Simulation summary

* BMe3 adsorbed on bare Si(100), with buckled dimers (p(2×2)), coverage 0.85 per nm², intact: r2SCAN+rVV10 (remark: at best metastable, as a reacted form is lower in r2SCAN+rVV10) shortest B_ads–Si_surf bond distance 2.15 Å, largest-magnitude change in B-C bond length on adsorption (signed) 0.059 Å